Simulation summary

At the DFT-PBEsol level, the neutral C self-interstitial in zinc blende hafnium carbide (space group F-43m) (32-atom cell) shows a maximum host-atom displacement of 0.540 Å.

According to DFT (r2SCAN), a neutral Ge-on-W antisite in WGeSi (space group I4mm) (27-atom cell) has an average DOS within approximately ±0.4 eV of the Fermi level of 0.224 states/eV per atom.

At the DFT-PBE level, the sodium lanthanum titanate(100) surface (space group I-42m) (10.9 Å film) shows a mean distance to the closest neighbouring atom of 1.988 Å, a film thickness t from the outermost nuclear positions of 10.19 Å and a smallest interatomic separation of 1.781 Å.

At the PET-OMat-S (machine-learned potential) level, FeCoNi2 (space group Pmm2) shows a bulk modulus of 184 GPa.

According to optB86b-vdW, an ultrathin sheet of Ge2SSe (space group P21/m) (4 layers) has an electron affinity χ of 3.76 eV.

In experiments on Mo (Im-3m), the mean surface energy is 1.96 J/m² (at melting point). At the LDA (VWN) level, the (110) surface of Mo (space group Im-3m) (4.5 Å film) (remark: doubtful: it includes the strain energy of another functional's geometry) shows a surface formation energy of 3.10 J/m2.

According to DFT (LDA), the L12-ordered Au3Cu(111) surface (11.5 Å film) has an E_vac − E_F of 5.51 eV.

According to DFT (LDA), a (001) surface slab of tungsten (about 14 Å thick, with Au for the outermost W) has an E_vac − E_F of 5.35 eV.

According to DFT (r2SCAN), an ultrathin sheet of NiClBr (space group R3m) (2 layers) (remark: doubtful) has an E_vac − E_VBM of 6.24 eV.

At the DFT (LDA) level, a (110) surface slab of lanthanum aluminum germanide (about 8 Å thick, with Sn for the outermost Al) shows an E_vac − E_F of 3.84 eV.

At the MACE-MPA-0 (machine-learned potential) level, InAl3O6 (space group R3) shows a C44 of 98.90 GPa.

At the DFT (r2SCAN) level, a neutral Y vacancy in YAlO3 (space group Imma) (40-atom cell) shows a mean outward relaxation of the nearest neighbours around the defect of 0.127 Å and a maximum host-atom displacement of 0.159 Å.

At the DFT-PBEsol level, an I dopant on a Te site in MgZn3S3Te (space group P3m1) (1 in 4) shows a unit cell dimension a of 3.992 Å, a lattice constant c of 13.02 Å, an average bond length at the dopant site (4 nearest neighbors) of 2.775 Å and a lattice volume change on a per-atom basis of 1.525 %.

At the DFT-PBE level, HfSi5N8 (space group Pm) shows a unit cell dimension a of 7.832 Å, a length of lattice vector b of 3.005 Å and a lattice constant c of 7.873 Å.

At the EAM (force field) level, Ti2TaW3 (space group P3m1) shows a C44 of 68.74 GPa, a ν_VRH of 0.298, a longitudinal sound speed in the polycrystalline material of 4.698 km/s, a speed of sound (shear waves, polycrystal) of 2.518 km/s and a Θ_D (elastic) of 326.1 K.

According to DFT (LDA), the CoCu2(001) surface (space group I4/mmm) (22.0 Å film) has a magnetization M of 0.50 μB/atom.

At the BLYP+D3(BJ) level, an ultrathin sheet of In2SeS (space group R3m) (1 layer) (remark: doubtful) shows an E_vac − E_VBM of 6.04 eV.

According to DFT-PBEsol, the MgCu3(11-20) surface (space group R-3m) (8.1 Å film) has an average DOS within approximately ±0.2 eV of the Fermi level of 0.351 states/eV per atom.

As measured, NbN (phase not stated) has a work function of 3.92 eV. At the DFT-PBE level, the anti-NiAs-type niobium nitride(10-10) surface (7.7 Å film) shows an E_vac − E_F of 3.62 eV.

According to WC, the (11-20) surface of NaFeO2 (space group R-3m) (5.7 Å film) has an average DOS within approximately ±0.2 eV of the Fermi level of 0.652 states/eV per atom, a degree of spin polarisation around E_F of -4.96 % and a maximum atom-resolved spin moment of 3.151 μB.

According to r²SCAN+D4, a C dopant on a N site (next to 3 Al and 1 Ga) in Ga7AlN2P6 (space group Cm) (1 in 6) has a calculated HOMO-LUMO energy gap ΔE_HL of 0.000 eV.

At the DFT-PBEsol level, the half-Heusler ScPdSb(110) surface (space group F-43m) (11.1 Å film) shows a mean distance to the closest neighbouring atom of 2.661 Å, a film thickness t from the outermost nuclear positions of 9.179 Å and a smallest interatomic separation of 2.558 Å.

As measured, Au (Fm-3m) has a mean surface energy of 1.35 J/m² (solid-vapor). At the PET-MAD-S 1.6 (machine-learned potential) level, the gold(001) surface (space group Im-3m) (8.3 Å film) shows a surface formation energy of 1.23 J/m2.

According to HSE06@PBE, a neutral H interstitial defect in Mg4STe3 (space group P3m1) (32-atom cell) (remark: doubtful) has a calculated widest band gap in the vicinity of the Fermi level of 1.223 eV.